Simulation summary

We ran r2SCAN meta-GGA on Hf2S (P-3m1) and found that its λ at the reflectance dip is 420 nm and its reflectivity at the dip is 45 %.
We ran r2SCAN meta-GGA on Sr2Pt3In5 (Cmc21) and found that its E_f is -0.7 eV atom⁻¹.